Simulation summary

| Compound | Symmetry | Case | Theory | Remark | log10 permeability in atoms/(m·s) at 100 °C | log10 permeability in atoms/(m·s) at 400 °C | log10 permeability in atoms/(m·s) at 800 °C |
|---|---|---|---|---|---|---|---|
| ZrC | Fm-3m | F migration by the interstitial mechanism, at rest F takes a site of C and pushes that atom out, under 1 bar each of HF and H2, as if the solution stayed dilute and no compound formed | RPBE + harmonic transition-state theory on rescaled r2SCAN geometries and vibrations | not checked against measurements; reaching this path from the most stable site may cost more | -57.0 | -23.6 | -8.1 |
| rhodium silicide | Pnma, #62 | P interstitial migration, in its stable configuration P displaces Si and occupies its site, along [010], where diffusion is fastest, PH3 and H2 partial pressures of 1 bar each, dilute limit assumed, compound formation neglected | r2SCAN+rVV10 + harmonic transition-state theory on rescaled r2SCAN geometries and vibrations | not checked against measurements; the lowest interstitial has a host atom off its site, which may take a high barrier to reach; in the undisturbed crystal it would dissolve less, bind to vacancies more strongly and perhaps move faster; one saddle of the network is mostly a move of host atoms, with an assumed prefactor; one hop wasn't confirmed by a DFT saddle, so a barrier may be higher; reaching this path from the most stable site may cost more | -22.7 | -2.6 | 6.8 |
| vanadium disilicide | P6222, #180 | S interstitial migration, kick-out of Si by S, fastest direction within the (001) plane, 1 bar each of H2S and H2, dilute limit, no compound formation | r2SCAN+rVV10 + harmonic transition-state theory on rescaled r2SCAN geometries and vibrations | not checked against measurements; an unconverged hop may be higher; reaching this path from the most stable site may cost more | -62.6 | -26.2 | -9.2 |
| cobalt monosilicide | P213, #198 | I interstitial migration, I_Si at rest (Si ejected), p(I2) = 1 bar, infinite dilution, compound formation suppressed | RPBE + harmonic transition-state theory on rescaled r2SCAN geometries and vibrations | not checked against measurements; the small cell strains the interstitial, raising its energy; the small cell strains the saddle, raising its energy; one saddle of the network is mostly a move of host atoms, with an assumed prefactor | -167.7 | -85.8 | -47.8 |
| palladium | Fm-3m, #225 | He interstitial migration, in a 1 bar helium atmosphere, treated as a dilute solid solution with no compound phases | PBEsol + harmonic transition-state theory on rescaled r2SCAN geometries and vibrations | not checked against measurements; run without spin, though r2SCAN would give the crystal moments; rough, as the barrier is comparable to kT | -37.4 | -13.5 | -2.4 |
| titanium disilicide | Cmcm, #63 | S interstitial migration, migration through the Si site with S kicking out its occupant, in the [001] direction of maximum diffusivity, H2S/H2 atmosphere at 1 bar per gas, extrapolated from infinite dilution without compound formation | r2SCAN+rVV10 + harmonic transition-state theory on rescaled r2SCAN geometries and vibrations | not checked against measurements; an unconverged hop may be higher | -58.8 | -23.8 | -7.4 |
| ruthenium dioxide | P42/mnm, #136 | C interstitial migration, along [001], the fastest diffusion direction, p(CH4) = p(H2) = 1 bar, assuming a dilute solution and no compound formation | RPBE + harmonic transition-state theory on rescaled r2SCAN geometries and vibrations | not checked against measurements; run without spin, though r2SCAN would give the crystal moments; one hop wasn't confirmed by a DFT saddle, so a barrier may be higher | -35.7 | -7.8 | 5.4 |
| TaN | P-62m | I migration by the interstitial mechanism, at rest I takes a site of N and pushes that atom out, in the fastest direction, along [001], under 1 bar of I2, as if the solution stayed dilute and no compound formed | PBEsol + harmonic transition-state theory on rescaled r2SCAN geometries and vibrations | not checked against measurements; the small cell strains the interstitial, raising its energy; the small cell strains the saddle, raising its energy; one saddle of the network is mostly a move of host atoms, with an assumed prefactor; a lower path may have been missed | -195.7 | -101.1 | -57.2 |
| RuTi | Pm-3m, #221 | O interstitial migration, p(H2O) = p(H2) = 1 bar, assuming a dilute solution and no compound formation | RPBE + harmonic transition-state theory on rescaled r2SCAN geometries and vibrations | not checked against measurements | -17.0 | -0.1 | 7.8 |